First-principles data

[DFT-PBE] KCoO2 [I-4], -0.75% biaxial strain in the (001) plane: largest single-site spin moment (m_max) = 2.174 μ_B, energy relative to the unstrained structure = 0.405 meV/atom, direction-averaged in-plane stress σ_ip (positive for tension) = -0.513 GPa
[DFT-r2SCAN] MnCu2O3 (manganese copper oxide) [Pmmn]: largest single-site spin moment (m_max) = 4.420 μ_B
[PBE+U] EuAl2Si2 (europium aluminum silicide) [P-3m1], +1.5% uniaxial strain along [0001]: largest single-site spin moment (m_max) = 6.825 μ_B
[PBE+U] spinel In2MnO4, +1.5% biaxial strain in the (001) plane, other dimensions held: largest single-site spin moment (m_max) = 4.718 μ_B
[DFT-r2SCAN] VMnFe4 [P-6m2] (remark: doubtful): largest single-site spin moment (m_max) = 3.499 μ_B
[DFT-PBEsol] NiAs-type MnSe, +3% biaxial strain in the (0001) plane: largest single-site spin moment (m_max) = 4.107 μ_B
[DFT-r2SCAN] Pb3Fe2WO9 (lead iron tungsten oxide) [P-3m1]: largest single-site spin moment (m_max) = 4.050 μ_B
[DFT-HSE06] Mg3MnO4 (magnesium manganese oxide) [C2/m]: largest single-site spin moment (m_max) = 4.211 μ_B
[PBE+U] Eu2GaAl2Ge4 [Cmce]: largest single-site spin moment (m_max) = 6.710 μ_B
[DFT-r2SCAN] CuCo2As2O8 [P1]: largest single-site spin moment (m_max) = 2.750 μ_B
[PBE+U] Ni2CaB2O7 [R-3c]: largest single-site spin moment (m_max) = 2.060 μ_B
[DFT (LDA)] KMnO2 (potassium manganese oxide) [I-42d]: largest single-site spin moment (m_max) = 3.330 μ_B
[DFT-PBEsol] CoZn5O6 [P3m1], +2% biaxial strain in the (0001) plane: largest single-site spin moment (m_max) = 2.537 μ_B, energy relative to the unstrained structure = 5.967 meV/atom, direction-averaged in-plane stress σ_ip (positive for tension) = 4.081 GPa
[RPBE] CoCuRh4O8 (cobalt copper rhodium oxide) [F-43m]: largest single-site spin moment (m_max) = 2.415 μ_B
[DFT-r2SCAN] Sc2RuFeO6 (scandium ruthenium iron oxide) [R3]: largest single-site spin moment (m_max) = 3.952 μ_B
[DFT-PBE] Ni3BSi [I4/mcm]: largest single-site spin moment (m_max) = 0.000 μ_B
[DFT-PBE] ScCr4P2 (scandium chromium phosphide) [P4_2/mnm]: largest single-site spin moment (m_max) = 0.000 μ_B
[DFT-r2SCAN] La8Ni2Cr2O17 (lanthanum nickel chromium oxide) [C2]: largest single-site spin moment (m_max) = 2.870 μ_B
[DFT-r2SCAN] Li3CrF6 (lithium chromium fluoride) [P-4n2]: largest single-site spin moment (m_max) = 2.880 μ_B
[DFT-PBE] ZrCoP (zirconium cobalt phosphide) [Pnma]: largest single-site spin moment (m_max) = 0.000 μ_B
[DFT-r2SCAN] GeMn3CoO7 [P6_3]: largest single-site spin moment (m_max) = 4.350 μ_B
[DFT-PBEsol] K2NiO2 (potassium nickel oxide) [I4/mmm], -3% biaxial strain in the (001) plane: largest single-site spin moment (m_max) = 1.203 μ_B, energy relative to the unstrained structure = 7.327 meV/atom, direction-averaged in-plane stress σ_ip (positive for tension) = -1.978 GPa
[DFT-PBE] Lu4RuCo6Ge6 [Im-3m]: largest single-site spin moment (m_max) = 0.000 μ_B
[DFT-PBEsol] Cs2NiO2 (cesium nickel oxide) [I4/mmm], -2.4% biaxial strain in the (001) plane, other dimensions held: largest single-site spin moment (m_max) = 1.177 μ_B, energy relative to the unstrained structure = 5.899 meV/atom, direction-averaged in-plane stress σ_ip (positive for tension) = -1.501 GPa